DFT results

* chalcopyrite ZnSnAs$_{2}$, +1% biaxial strain in the (001) plane, other dimensions held: DFT (PBEsol) (remark: without LO-TO splitting) ω$_{max}$(Γ) 229 cm⁻¹
* PtS$_{2}$Cl$_{2}$ (C2/m, #12), +0.8% uniaxial strain along [010]: r2SCAN+D3(BJ) E(ε) − E(0) 0.445 meV atom⁻¹, axial stress under uniaxial loading (tensile positive) 0.861 GPa
* K$_{2}$YO$_{6}$I (Fm$\bar{3}$m, #225), +3% biaxial strain in the (001) plane: MACE-MPA-0 (machine-learned potential) (remark: without LO-TO splitting) ω$_{max}$(Γ) 676 cm⁻¹
* ScCo$_{3}$Al$_{4}$ intermetallic (Im$\bar{3}$m, #229): MS-B86bl (remark: doubtful: the cell and its end members may not have kept one structure) formation energy referenced to the Pm$\bar{3}$m phases of ScAl and CoAl 397.8 meV atom⁻¹
* TiTaMo$_{2}$ intermetallic (Fm$\bar{3}$m, #225): PET-OMAD-S (machine-learned potential) polycrystalline P-wave velocity 4.588 km/s, transverse sound velocity v$_{t}$ of the polycrystalline aggregate 1.766 km/s, elastic Debye temperature θ$_{D}$ 237.4 K
* KCuCl2 (I-42d), +0.75% biaxial strain in the (001) plane: CHGNet 0.3.0 (machine-learned potential) E(ε) − E(0) 0.378 meV atom⁻¹, half-trace of the in-plane stress tensor (compression negative) 0.341 GPa
* calcium iron hafnium oxide CaFe$_{2}$HfO$_{6}$ (R3, #146): HSE06 hybrid DFT (remark: not the ground state) calculated band-gap energy 2.86 eV
* TiNbCoSi2 (I-4m2): r2SCAN meta-GGA lowest ω$_{opt}$(Γ) (< 0 if imaginary) 87.77 cm⁻¹